DFT results

A15 AlV3 | r²SCAN | V/N: 14 Å³/atom
Ag2Ga2SeTe3 (C2), Sb substituting for Te (site 2 of 2), 1 in 12 | r²SCAN | energy of substitution: 1.2 eV
AgS3SeY5 (No. 8) | r²SCAN | ρ: 5.327 g/cm^3 | mean NN distance: 2.782 Å | a-axis length: 13.43 Å | unit-cell parameter b: 3.942 Å | lattice parameter c: 9.906 Å | β (conventional cell): 120.1 degrees
Fe3Mn2Ni3Pt2 (No. 99) | PBEsol (remark: not the ground state) | lowest optical phonon frequency at Γ (imaginary shown as negative): 59.50 cm^-1
CdMg3O4 (No. 31), antimony substituting for magnesium (site 1 of 2), 1 of 12 replaced | AM05 (remark: doubtful: it includes the strain energy of another functional's geometry) | energy of substitution: 4.9 eV
potassium manganate(VII) (No. 62), (001) slab, 7.4 Å slab | HSE06 | calculated band gap: 3.6 eV
ScIn4N5 (Cm), (010) surface, 7.0 Å film | optB88-vdW | ionization potential: 4.8 eV
B2CLu (No. 55), germanium substituting for carbon, 1 of 8 replaced | r²SCAN | a-axis length: 6.804 Å | unit-cell parameter b: 6.887 Å | lattice parameter c: 3.628 Å | average distance from the dopant site to its 3 nearest neighbors: 1.932 Å | ΔV/V (per-atom volumes): 5.399 %
Au4Cu5Ni (No. 123), (110) slab, 4.1 Å slab | AM05 | work function Φ: 5.1 eV
GaMgPd (No. 107), (100) slab, 8.1 Å slab | MACE-MPA-0 (machine-learned potential) | γ_surf: 1.1 J/m²
Co8Nb3Ta (No. 156), neutral cobalt on the niobium site (next to 12 Co, 3 Nb and 1 Ta), supercell size: 36 atoms, reference: pure elements | MS-PBEl (remark: doubtful: it includes the strain energy of another functional's geometry) | defect formation enthalpy ΔH_f: -0.1 eV
AuNbZr2 (No. 123) | MACE-MPA-0 (machine-learned potential) | second-order elastic constant C44: 38.81 GPa | Poisson's ratio (Voigt–Reuss–Hill average): 0.362 | longitudinal wave speed c_L in a polycrystal: 4.048 km s⁻¹ | transverse acoustic velocity v_T in polycrystalline form: 1.882 km s⁻¹ | Debye temperature from elastic wave velocities: 231.4 K